| Compound | Symmetry | System | Functional | Remark | Result |
|---|---|---|---|---|---|
| Si(100)-(2×1), with one H on each dimer atom | - | band of the Si-Si stretch of Si bonded to three C and Si (mixed with the motion of the slab's own bonds; one mode per cell) at the reacting site after the step Si-H* + SiMe3(NMe2) → Si-SiMe3* + HNMe2, 1.2 nm² cell | r2SCAN+rVV10 | not checked against measurements; this method's intensities are noisy on Si and Ge, and weak ones by twofold or more; the product may have lower forms; less sure, as it couples to atoms that were held | IIR per cell (E ⊥ surface) 0.1 km/mol |
| amorphous oxide of In and Zn in the atomic ratio 1:1 | - | In atom (neighbours O at 2.11, 2.16, 2.26, 2.30 and 2.38 Å; H at 1.86 Å; nearest metal Zn at 3.18 Å; 1.86 Å from the defect) at an O vacancy holding one H (charge +1; as H on metal; the missing O was bonded to 4 In; nearest metals In at 2.1 Å, In at 2.2 Å, In at 2.8 Å, Zn at 3.2 Å and In at 3.2 Å) | r2SCAN ΔSCF | not checked against measurements; a learned potential made the glass; includes a lasting rearrangement of the glass; without the cell's charged background, about 0.2 eV higher per unit of positive charge | EB(In 3d) − ⟨EB(In 3d, defect-free film)⟩ -0.10 eV |
| monoclinic zirconium dioxide | P21/c | Al substituting for Zr paired with a H interstitial defect, charge -2 | r²SCAN | such values missed their lab check, which had only other elements | initial-state Zr 3d BE shift vs. pristine bulk (one atom, 1.9 Å from defect center) -0.53 eV; initial-state Zr 3d BE shift vs. pristine bulk (one atom, 2.2 Å from defect center) -0.37 eV; initial-state Zr 3d BE shift vs. pristine bulk (one atom, 2.4 Å from defect center) -0.37 eV; initial-state Zr 3d BE shift vs. pristine bulk (one atom, 4.2 Å from defect center) -0.53 eV |
| vacancy-compensated Be-doped Pca2₁ HfO2, Be on 3.12% of cation sites and vacancies on 1.56% of O sites | - | (001) film at -2% biaxial strain, one quasi-random Hf31BeO63 cell | r2SCAN+rVV10 | - | volume per cation 32.24 Å³; d_polar, anion average, referenced to fluorite sites 0.278 Å; half the trace of the in-plane stress tensor (tensile positive) -9.9 GPa |
| the gas-phase protolysis Rh(Me-amd)(CO)2 + HI → RhI(CO)2 + HMe-amd | - | HMe-amd: N,N'-dimethylacetamidine, Me-amd: N,N'-dimethylacetamidinate | ωB97X-D3(BJ) | - | reacting Rh-N bond length in reactant 1 2.07 Å; Rh–N Mayer bond order in the first reactant (reacting bond) 0.93; Hirshfeld partial charge on the Rh atom of the first reactant 0.22 e; H–I interatomic distance for the bond undergoing reaction in the second reactant 1.61 Å; Mayer bond order of the reacting H-I bond in the second reactant 0.99 |
| thermal ALD of Ir on Ir(111) from Ir(acac)(CO)2, then HI, then H2 | - | doses: 10 Pa for 2 s then 100 Pa for 10 s then 100 Pa for 10 s, with 5 s purges, acac: acetylacetonate | a mean-field microkinetic model on r2SCAN+rVV10//rev-vdW-DF2 (worse than guessing on published processes) | this model missed its lab check; the model has no sink for the precursor's carbon, so any that stays limits growth; no growth of Ir, with solid C favoured; that may be false, as this functional puts deposition too far uphill | net GPC (Ir, 100 °C) 0.00 atoms/nm² |
| oxygen vacancy with incorporated chlorine near the interface of amorphous SiO2 on amorphous InGaZnO4, model 2 | - | 1.2 Å into the amorphous InGaZnO4 from interface 1 | HISS | one site in one model; not checked against measurements | Eb(Cl) at constant q = +1 (vs. free Cl atom, Eb > 0 means bound) 4.38 eV; energy released on binding a free Cl atom, with the Fermi level at the conduction-band minimum of amorphous InGaZnO4 3.49 eV |
| dissociative (e,2e) reaction of gas-phase SiFBrI leading to neutral SiFBr and the I⁺ ion | - | - | r2SCAN-D4//ωB97X-D3(BJ) | not checked against measurements | Eth (thermochemical, 0 K) 12.03 eV |
| Si–Ge pair (neutral atoms, isolated) | - | lowest electronic state found, head-on collision, by centre-of-mass energy | scalar-relativistic CCSD(T) | not checked against measurements | internuclear separation at closest approach for E = 1 eV 1.682 Å; internuclear separation at closest approach for E = 3 eV 1.595 Å; internuclear separation at closest approach for E = 10 eV 1.421 Å; internuclear separation at closest approach for E = 30 eV 1.190 Å; internuclear separation at closest approach for E = 100 eV 0.910 Å; internuclear separation at closest approach for E = 300 eV 0.694 Å |
| Si–Ge bond cleavage in SiF3-GeH3 (a cluster model of SiGe) by HF2⁻ in aqueous solution | - | 3 further explicit waters, etchant at 1 mol/L, associative path | ωB97M-V/SMD//B3LYP-D4 | this method missed its lab check | relative Gibbs energy of IM3 at 25 °C (bond broken, new group bound to the center, separated reactants = 0) -4.3 kJ mol⁻¹; relative Gibbs energy of TS4 (2 H transfers, 25 °C, separated reactants taken as zero) 0.3 kJ mol⁻¹ |
| wurtzite zinc(II) oxide | P63mc | Sn substituting for Zn paired with a Zn vacancy, charge +1, spin 1/2, about C1 symmetry, nucleus: Zn with 4 O at 1.93 to 2.00 Å, 2.0 Å from the atom with the most spin | DD-PBE0 on HSE06 geometries | - | eQV_zz/h (⁶⁷Zn) 17.8 MHz; Voronoi spin population of the atom 0.006 electrons |
| gas-phase ion-pair formation e⁻ + IO → O⁻ + I⁺ + e⁻ | - | - | r2SCAN-D4//ωB97X-D3(BJ) | not checked against measurements | Eth (thermochemical, 0 K) 11.38 eV |
| gaseous ZrCl2(OMe)2 | - | name: dichlorodimethoxozirconium | ωB97M-V//ωB97X-D3(BJ) | not checked against measurements | vertical ionisation energy (VIE) 10.78 eV; ionization energy (adiabatic) 9.99 eV; electron affinity (adiabatic) 0.48 eV; vertical photodetachment energy of the anion 1.72 eV |
| a-InGaZnO4 cooled at a rate of 3 × 10¹² K/s | - | Ga atom (neighbours O at 1.81, 1.88 and 1.93 Å; H at 1.53 Å; nearest metal Zn at 2.77 Å; 1.53 Å from the defect) at an O vacancy holding two H (charge 0; as two H on metals; the missing O was bonded to 2 In and 1 Zn; nearest metals In at 2.0 Å, In at 2.1 Å, Zn at 2.2 Å, Ga at 2.9 Å and Zn at 3.3 Å) | r2SCAN ΔSCF | not checked against measurements; a learned potential made the glass | EB(Ga 2p) − ⟨EB(Ga 2p, defect-free film)⟩ -0.03 eV |
| gaseous Co(O)H2⁺ | - | rearranged, cation of: dihydridooxocobalt | ωB97M-V//ωB97X-D3(BJ) | - | ground-state 2S + 1 value 3 |
| hydrogen-terminated Si0.5Ge0.5(100) (2×1 reconstruction, one hydrogen atom at each end of every dimer) | - | band of the Ge-H stretch of GeH bonded to Ge and two Si (one mode per cell) at the reacting site after the step Si-H* + MoO2Cl2 → Si-MoO2Cl* + HCl, 1.2 nm² cell | GGA-PBEsol | not checked against measurements; one random arrangement of the alloy; the product may have lower forms | IIR per cell (E ⊥ surface) 6.6 km/mol |
| dangling bond of O3≡Si• type near the Si(001)/SiO2 interface | - | 3.1 Å into the amorphous SiO2 from interface 1, total charge 0, reaction: Si• + H2 → Si-H + H | LC-ωPBE | one path at one site in one model; the products have a lower arrangement; the same calculation in HSE06 missed its lab check | EFS relative to neutral DB + H2(g) 0.23 eV |
| gas-phase dissociative electron attachment e⁻ + MoMe(CO) → Mo(CO) + CH3⁻ | - | - | ωB97M-V//ωB97X-D3(BJ) | not checked against measurements | Eth (thermochemical, 0 K) 2.66 eV |
| WSi2 (tungsten disilicide) | I4/mmm | randomly distributed substitutional Si on W sites, 3.2 per 100 lattice sites, or 10% of the W sites | r2SCAN on PBEsol geometries | - | approx. W share of PDOS(EF) 66 %; approx. Si share of PDOS(EF) 34 % |
| gas-phase dissociative ionization e⁻ + SbCl2(OMe) → SbCl2⁺ + OCH3 + 2 e⁻ | - | - | B2GP-PLYP-D3(BJ)//ωB97X-D3(BJ) | not checked against measurements | Eth (thermochemical, 0 K) 11.43 eV |
| SiF4* → SiF3* + F* step on the Si-terminated RhSi(011) slab (MnP prototype, axes b < a < c) | - | - | harmonic transition-state theory on rev-vdW-DF2 | this method missed its lab check on barriers | log₁₀ of the forward rate constant kf (s⁻¹) at 200 °C 4.7; log₁₀ of the forward rate constant kf (s⁻¹) at 300 °C 6.0; log₁₀ of the forward rate constant kf (s⁻¹) at 400 °C 6.9; log10 of the reverse rate constant in s⁻¹ at 300 °C, per site at unit coverages -2.5; log10 γ at 300 °C, γ = reaction probability per gas-surface collision -7.1 |
| elementary step SiI3CH3* → SiI2CH3* + I* on the Si-terminated (210) surface of TiSi (cell with b < c < a) | - | - | optB88-vdW//rev-vdW-DF2 | not checked against measurements; an adsorbate has partly split | reaction energy with each species adsorbed separately -0.84 eV |
| Si–Si bond cleavage in the silicon cluster model SiH(SiH3)2-SiH3 by HF with HCl in aqueous solution | - | 3 further explicit waters, etchant at 1 mol/L, its parts already together, direct path with no adduct | r2SCAN-D4/SMD//B3LYP-D4 | this method missed its lab check; the change with temperature is unreliable | log10 of the pseudo-first-order Eyring rate constant per bond in s⁻¹ at 80 °C and 1 mol/L preassociated etchant -7.8 |
| an adatom of K on free-standing monolayer InSe | - | - | HSE | a carrier spreads over the cell; such sites, shapes and spins missed their lab check | N_↑ − N_↓ (q = 0) 1 Bohr magnetons; d(K–Se) to the nearest neighbour at q = 0 3.29 Å; z(K) − z(outer atomic plane), charge state q = 0 2.31 Å; Bader net charge on potassium in charge state 0 0.89 e |
| (10-14) MnCl2 surface | - | reaction Mn* + Cl* + Hacac(g) → Mn(acac)* + HCl(g) at a top Mn atom (originally bonded to 5 Cl), 1.58 nm² cell | RPBE//r2SCAN+rVV10 | not checked against measurements | reaction energy ΔE for taking up the ligand 0.74 eV |
| amorphous In-Ga-Zn oxide (In:Ga:Zn = 3:1:1) | - | O atom (bonded to 1 In, 1 Ga and 2 Zn at 1.89 to 2.23 Å), defect-free, quenched sample 3 | LAK on r2SCAN geometries | such values missed their lab check; a learned potential made the glass | nuclear quadrupole coupling constant C_Q of ¹⁷O -1.94 MHz |
| a-SiO2 with OH coverage of 4.1 nm⁻² | - | C atom (in C9H24HfN3; bonded to 3 H and C; one of 3 alike) of the adsorbed product of the step O-H* + Hf(NEtMe)4 → O-Hf(NEtMe)3* + HNEtMe, coverage 0.69 per nm² | HSE06 ΔSCF on r2SCAN+rVV10 geometries | its lab check passed, but had no case like this; one small patch, and a learned potential made the glass; the surface is metastable, as it has a lower form; the product may have lower forms | C 1s XPS peak position on a binding-energy scale zeroed at the adsorbate-free surface's vacuum level and calibrated with one measured line 290.28 eV |
| single Li atom on unsupported 1H-phase MoSe2 monolayer with a Mo vacancy and three of the Se atoms bonded to it also missing, cut from the upper face | - | where it lands from below | r2SCAN+rVV10 | - | Bader charge of Li 0.90 e; μ_Li (Hirshfeld) 0.01 Bohr magnetons; total magnetisation 1 Bohr magnetons; r_min(Li–Se) 2.48 Å; r_min(Li–Mo) 2.96 Å |
| V_O–H complex near the a-Al2O3/a-InGa3Zn2O8 interface | - | 0.8 Å into the amorphous InGa3Zn2O8 from interface 2 | TASK | one site in one model; one charge is only metastable; the passivant doesn't stay bonded at the defect; includes a wider rearrangement of the stack; the same calculation in HSE06 missed its lab check | +3/+2 CTL referenced to the VBM of amorphous InGa3Zn2O8 4.18 eV |
| ligand-exchange pathway from TiI4 + Al(CH3)3 to Ti(CH3)I3 + Al(CH3)2I in the gas phase | - | - | ωB97M-V on a saddle from the learned potential OrbMol-v2 | not checked against measurements; DFT didn't confirm this saddle | electronic energy of the transition structure in step 2 of the 2-step singlet mechanism referenced to the isolated reactants -30.1 kJ mol⁻¹ |
| supported Ta_5 cluster on a graphene sheet | - | lowest form found, unreacted with the surface | GGA-PBEsol | the same calculation in r2SCAN+rVV10 missed its lab check | Eb/n relative to isolated adatoms (positive = attractive) 3.66 eV; adatom detachment energy (one atom, final state an isolated adatom) 5.15 eV; E_f/atom, referenced to the bulk metal 3.08 eV; average binding energy per atom of the supported cluster, free-atom reference (positive = bound) 5.85 eV; binding energy relative to separate adsorbed clusters of 3 and 2 atoms (positive if bound) 5.97 eV |
| NiSi | Pnma | randomly placed Pt atoms on Ni sites, 12.0 per 100 lattice sites, or 24% of the Ni sites, atoms at rest, averaged over directions | r2SCAN + Kubo-Greenwood on PBEsol geometries | not checked against measurements | ρ0 22.7 μΩ cm; residual resistivity per unit defect concentration 1.9 μΩ cm per % of sites |